Co3Cu3Sn2 [Pmm2, No. 25] / MACE-MPA-0 (machine-learned potential) / formation enthalpy 0.07 eV/atom
Cd3S2Se [P3m1, No. 156] / GGA-PBE (remark: doubtful: it includes the strain energy of another functional's geometry) / formation enthalpy -0.63 eV/atom
AlB3As4 [P-6m2] / DFT-LDA / formation enthalpy 0.71 eV/atom
AgAsNa [P63/mmc, No. 194] / PET-MAD-S 1.6 (machine-learned potential) / formation enthalpy -0.21 eV/atom
AsGaPTl [I-4m2, No. 119] / GGA-PBEsol / formation enthalpy -0.05 eV/atom
AlB2N2P [Cm, No. 8] / revPBE+D3(BJ) / formation enthalpy -0.58 eV/atom
CrMnSb2 [P-3m1, No. 164] / PET-OMat-S (machine-learned potential) / formation enthalpy 0.03 eV/atom
In2Cu3Sn2 [C2/m] / AM05 (remark: doubtful) / formation enthalpy 0.17 eV/atom
C3Hf2NZr2 [R-3m, No. 166] / MS2 (remark: doubtful: it includes the strain energy of another functional's geometry) / formation enthalpy -1.22 eV/atom
AgCsF2 [R-3m, No. 166] / DFT-LDA / formation enthalpy -1.88 eV/atom
In3AlAsSb3 [R3m] / PBE+D4 / formation enthalpy -0.01 eV/atom
MoO9W2 [P4/mmm, No. 123] / MS2 (remark: doubtful: it includes the strain energy of another functional's geometry) / formation enthalpy -2.06 eV/atom
InGa2PAs2 [Imm2] / GGA-PBE / formation enthalpy -0.32 eV/atom
MoReS2Se2 [P3m1, No. 156] / vdW-DF-C09 / formation enthalpy -0.60 eV/atom
Nb3O8Ta [Pmmm, No. 47] / GGA-PBE / formation enthalpy -2.57 eV/atom
orthorhombic-I HfO2 [Pbca] / GGA-PBEsol / formation enthalpy -3.68 eV/atom [experimental value: HfO2 (phase not stated): formation enthalpy -1140 kJ/mol (293 K)]
SnPbO2 [Cm] / rev-vdW-DF2 / formation enthalpy -1.27 eV/atom
Ge4S2Se3Sn [R3m, No. 160] / DFT-LDA / formation enthalpy -0.31 eV/atom
NbSi4Ti3 [Pmmm, No. 47] / DFT-LDA / formation enthalpy -0.58 eV/atom
Ag6F18Mn2Ti [P-3m1, No. 164] / PBE+U / formation enthalpy -2.21 eV/atom
AsS6SbV2 [Cm, No. 8] / MACE-MPA-0 (machine-learned potential) (remark: doubtful: it includes the strain energy of another functional's geometry) / formation enthalpy -0.42 eV/atom
Hf3V2Se10 [P-3m1] / PBE+D3(BJ) / formation enthalpy -1.03 eV/atom
Hg4PbSe5 [Imm2, No. 44] / PBE+D3(BJ) (remark: doubtful: it includes the strain energy of another functional's geometry) / formation enthalpy -0.19 eV/atom
Fe3Pt3Pd2Ni4 [Pmm2] / PET-OMat-S (machine-learned potential) / formation enthalpy -0.12 eV/atom
TiWSi4 [Amm2] / GGA-PBEsol / formation enthalpy -0.32 eV/atom
BrHg2Sb [P3m1, No. 156] / MACE-MPA-0 (machine-learned potential) / formation enthalpy -0.13 eV/atom
Zn2PF [R-3m] / DFT-LDA (remark: doubtful: it includes the strain energy of another functional's geometry) / formation enthalpy -0.67 eV/atom
AlAsGaN [P1, No. 1] / r2SCAN meta-GGA / formation enthalpy -0.42 eV/atom
Hf2S3Te [P3m1] / PBE+rVV10L (remark: doubtful: it includes the strain energy of another functional's geometry) / formation enthalpy -1.23 eV/atom
TaNb2W4Al [P4/mmm] / MACE-MPA-0 (machine-learned potential) / formation enthalpy 0.02 eV/atom
ZrO2 (zirconium(IV) oxide) [Pnma, No. 62] / MACE-MPA-0 (machine-learned potential) / formation enthalpy -3.40 eV/atom [experimental value: ZrO2 (baddeleyite, P21/c): formation enthalpy -1100.6 kJ/mol]
InLa2O6Ru [Fm-3m, No. 225] / DFT-LDA / formation enthalpy -2.48 eV/atom